We ran HSE06 on a sheet of GaTe (on the lattice of GaSe) and found that its E$_{vac}$ − E$_{CBM}$ is 3.29 eV.

When monoclinic TeMoO$_6$ (space group P2$_1$/m, No. 11) (on the lattice of WMoO6) is calculated with rev-vdW-DF2 (remark: doubtful), the electronic DOS in a window of about ±0.4 eV centered on the Fermi energy is 0.153 states/eV per atom.

When TiAlN2 (space group Pmmn) is calculated with MACE-MPA-0 (machine-learned potential), the G$_{Hill}$ is 159.3 GPa and the modulus of elasticity (Hill average) is 393.5 GPa. Experiment gives Ti0.5Al0.5N (alloy) a Young's modulus of 450 GPa (film, approximate, sputtered coating, residual stress -1.5 GPa).

When monoclinic Li$_4$GeSiTe$_6$ (space group Cm, No. 8) is calculated with PBE, the average distance from the Te site to its first coordination shell is 2.705 Å.

We ran PBE0@PBE on tetragonal RbH$_8$InN$_4$ (space group P4/n, No. 85) (-1.5% biaxial strain in the (001) plane) and found that its theoretical lowest direct band-gap energy E$_{dir}$ is 4.801 eV.

When zinc-blende GaSb is calculated with WC (remark: doubtful: so small a gap may close between the k-points), the theoretical VBM–CBM gap is 0.02 eV. When GaSb (F-43m) is measured, the band gap is 0.67 eV (direct).

We ran PBE on rhombohedral Li$_2$NbBiO$_6$ (space group R3, No. 146) and found that its volume is 12.5 Å^3/atom.

When monoclinic TaWMo$_6$ (space group Pm, No. 6) (+0.5% biaxial strain in the (001) plane) is calculated with EAM (force field), the volume is 16.0 Å^3/atom.

We ran HSE06@PBE on Ag2CaO2 (space group C2/c) and found that its theoretical VBM–CBM gap is 2.38 eV.

When CoPt3Si4 (space group Pm) (+1.5% biaxial strain in the (001) plane, other dimensions held) is calculated with r²SCAN, the electronic DOS in a window of about ±0.2 eV centered on the Fermi energy is 0.266 states/eV per atom, the strain energy is 8.795 meV/atom and the mean in-plane stress (negative in compression) is 6.393 GPa.

When orthorhombic GeSi$_{11}$ (space group Pmm2, No. 25) (+1% uniaxial strain along [010]) is calculated with PBEsol, the direction-averaged hole mass m$_h$ (harmonic mean) is 0.210 m₀, the strain energy is 1.022 meV/atom and the σ$_{uniaxial}$ (tensile > 0) is 1.567 GPa.

We ran rigid-ion Morse (force field) on orthorhombic MgZn$_3$O$_4$ (space group Amm2, No. 38) (-2.4% uniaxial strain along [010]) and found that its volume is 11.7 Å^3/atom.